{"formula": "In3Ga2P3As2", "sg": "R3m, #160", "xc": "PBEsol", "remark": "without LO-TO splitting", "top optical phonon [cm-1]": 358}
{"formula": "In4PAs3", "sg": "R3m", "case": "S substituting for As (site 1 of 3), 1 in 12", "xc": "PBEsol", "remark": "doubtful", "substitution energy [eV]": -0.2}
{"formula": "TiNbGe2", "sg": "Cmmm, #65", "case": "(010) surface plane, 7.0 Å film", "xc": "PBE", "remark": "doubtful: it includes the strain energy of another functional's geometry", "surface energy [J/m2]": 1.1}
{"formula": "beta-Sn3N4", "sg": "P63/m", "xc": "PBEsol", "volume [Å³/atom]": 17}
{"formula": "MoWS4", "sg": "C2/m", "case": "sheet, 2 layers", "xc": "LDA", "electron affinity [eV]": 4.4}
{"formula": "BeCo", "sg": "Pm-3m", "case": "Cu substituting for Be, 1 in 16", "xc": "r²SCAN", "density of states within about 0.4 eV of the Fermi level [states/eV per atom]": 0.818, "spin polarisation near the Fermi level [%]": -66.23, "largest spin moment on one atom [μB]": 0.792}
{"formula": "TiMoS4", "sg": "Cm", "case": "sheet, 2 layers", "xc": "LDA", "cleavage energy [J/m2]": 0.4}
{"formula": "Ni3Sn4", "sg": "C2/m, #12", "case": "(001) surface plane, 5.0 Å film", "xc": "PBE", "calculated band gap [eV]": 0.0, "measured": "bulk Ni3Sn4 (C2/m): band gap = 0 eV (metallic, no gap)"}
{"formula": "Be3ZnS2Te2", "sg": "R3m", "case": "(11-20) surface, 7.7 Å film", "xc": "PBE", "electron affinity [eV]": 3.3}
{"formula": "Ga4P2AsSb", "sg": "R3m", "case": "Se substituting for As, 1 in 4", "xc": "PBEsol", "remark": "doubtful", "substitution energy [eV]": 0.2}
{"formula": "orthorhombic thallium monofluoride", "sg": "Pbcm, #57", "case": "nanosheet, 3 layers", "xc": "rev-vdW-DF2", "ionization energy [eV]": 5.8}
{"formula": "GeSi5N8", "sg": "F-43m, #216", "xc": "HSE06@PBE", "calculated widest gap near the Fermi level [eV]": 4.830, "calculated gap between filled and empty levels [eV]": 4.830}
{"formula": "hafnium zirconate", "sg": "I4_1/a, #88", "case": "(110) surface plane, 7.1 Å film", "xc": "LDA", "mean distance to the nearest neighbour [Å]": 1.997, "distance between the film's outermost nuclei [Å]": 5.618, "shortest distance between two atoms [Å]": 1.975}
{"formula": "WHf2MoSe8", "sg": "Pmm2", "xc": "PBE+D3(BJ)", "mean distance from Hf to its 6 nearest neighbours [Å]": 2.651}
{"formula": "Co3Ni2Si10", "sg": "R-3m, #166", "case": "Au-on-Ni substitution, 25% Au", "xc": "optB88-vdW", "density of states within about 0.4 eV of the Fermi level [states/eV per atom]": 0.265}
{"formula": "TiTaSi4", "sg": "Amm2, #38", "case": "neutral missing Ta atom, 30-atom cell", "xc": "PBEsol", "density of states within about 0.4 eV of the Fermi level [states/eV per atom]": 0.305}